{"compound": "Ca2SiSe4", "space_group": "Cmmm", "method": "r2SCAN", "reflectance at 589 nm [%]": 20.78, "refractive index at 589 nm": 2.653, "extinction coefficient at 589 nm": 0.227, "refractive index at 193 nm": 2.118, "extinction coefficient at 193 nm": 2.010}
{"compound": "molybdenum(III) chloride (MoCl3)", "space_group": "Pm-3m", "system": "1.5 GPa", "method": "LDA", "reflectance at 589 nm [%]": 64.10, "refractive index at 589 nm": 0.242, "extinction coefficient at 589 nm": 1.073, "refractive index at 193 nm": 1.393}
{"compound": "Hf2Co2Zn intermetallic", "space_group": "Immm", "method": "PBEsol", "reflectance at 589 nm [%]": 55.54, "refractive index at 193 nm": 1.346}
{"compound": "BiRuO3", "space_group": "Pm-3m", "method": "BEEF-vdW", "reflectance at 589 nm [%]": 46.22, "refractive index at 589 nm": 1.862, "extinction coefficient at 589 nm": 2.379, "refractive index at 193 nm": 1.685, "extinction coefficient at 193 nm": 2.108}
{"compound": "SbTeSe3", "space_group": "P2_1/m", "method": "OFR2", "reflectance at 589 nm [%]": 40.44, "refractive index at 589 nm": 2.901, "extinction coefficient at 589 nm": 2.065, "refractive index at 193 nm": 1.130, "extinction coefficient at 193 nm": 1.513}
{"compound": "NiAu2", "space_group": "I4/mmm", "method": "r2SCAN", "reflectance at 589 nm [%]": 60.48, "refractive index at 589 nm": 2.490, "extinction coefficient at 589 nm": 3.608, "extinction coefficient at 193 nm": 1.645}
{"compound": "β-TiIr", "space_group": "Pm-3m", "system": "4 GPa", "method": "AM05", "reflectance at 589 nm [%]": 45.23, "refractive index at 589 nm": 3.792, "extinction coefficient at 589 nm": 2.175, "refractive index at 193 nm": 1.125, "extinction coefficient at 193 nm": 2.617}
{"compound": "Pd2Cu2Sn intermetallic", "space_group": "C2/m", "system": "+3% biaxial strain parallel to (001), zero out-of-plane strain", "method": "r2SCAN", "reflectance at 589 nm [%]": 56.35, "refractive index at 589 nm": 1.680, "extinction coefficient at 589 nm": 2.866, "refractive index at 193 nm": 1.439, "extinction coefficient at 193 nm": 1.784}
{"compound": "La2BiAlO6 (lanthanum bismuth aluminum oxide)", "space_group": "I4/m", "method": "HSE06+BSE", "reflectance at 589 nm [%]": 15.90, "refractive index at 589 nm": 2.326}
{"compound": "MgBeZn2S4 (magnesium beryllium zinc sulfide)", "space_group": "I-42m", "method": "HSE06+BSE", "reflectance at 589 nm [%]": 17.16, "refractive index at 589 nm": 2.414}
{"compound": "Mn4CoAl5 intermetallic", "space_group": "P4/mmm", "system": "+0.5% (001) biaxial strain", "method": "r2SCAN", "reflectance at 589 nm [%]": 48.51, "refractive index at 589 nm": 2.636, "extinction coefficient at 589 nm": 2.694, "refractive index at 193 nm": 2.025, "extinction coefficient at 193 nm": 2.341}
{"compound": "Pd3C", "space_group": "P6322", "method": "vdW-DF2", "reflectance at 589 nm [%]": 51.47, "refractive index at 589 nm": 2.842, "extinction coefficient at 589 nm": 2.944, "refractive index at 193 nm": 1.357, "extinction coefficient at 193 nm": 1.560}